DFT results

| formula | theory | remark | bond dissociation energy D_0 [eV] |
|---|---|---|---|
| dissociation of gaseous CuF(NH2) into CuF and NH2 | ωB97M-V//ωB97X-D3(BJ) | not checked against measurements; the double hybrid and the other functionals disagree | 2.58 |
| dissociation of gaseous ZrCl3(OAc) into ZrCl3 and OAc | r²SCAN-D4//ωB97X-D3(BJ) | not checked against measurements | 5.01 |